Calculated properties

DFT (r2SCAN) predicts that pyrochlore Ni2Hg2SF6 has a calculated band gap of 1.3 eV.

DFT (r2SCAN) predicts that Pd2MgLi in #225 has a bulk modulus of 94 GPa.

r2SCAN+U gives Sr16Cu7CrO28 in P1 a shear modulus of 57 GPa and a Young's modulus of 144 GPa.

DFT (r2SCAN) gives the (112) surface of Rh4Sc2CaGe3 in #115 a work function of 4.1 eV.

PBE0 gives SnCa9Ba17O27 in #156 an energy of formation of -2.6 eV/atom.

DFT (r2SCAN) gives InAl7N8 in Cm an energy of formation of -1.4 eV/atom.

DFT (r2SCAN) gives PtCuLa4Ba2O10 in #65 a volume of 16 Å³/atom.

RPBE predicts that the (110) surface of Co5Fe4 in #139 (slab: large) has an adsorption energy of O by RPBE of -0.379 eV.

r2SCAN+rVV10 gives Tl2Hg5Te8 in I-4m2 a volume of 35 Å³/atom.

G0W0 with spin-orbit coupling gives CdMg2TeSe2 in #36 a calculated band gap of 3.3 eV.

DFT (r2SCAN) predicts that CrIrO4 in I41md has a calculated band gap of 0.0 eV.

DFT (r2SCAN) predicts that NiPt2Zn in P4/mmm has a bulk modulus of 213 GPa.